DFT results

| Formula | Symmetry | Functional | Remark | Energy relative to the composition-weighted average of Ag3PS4 and Ag3PTe4 in their Pmn21 forms [meV atom⁻¹] |
|---|---|---|---|---|
| monoclinic Ag6P2TeS7 | Pm | SCAN+rVV10 | doubtful: it includes the strain energy of another functional's geometry | 15.29 |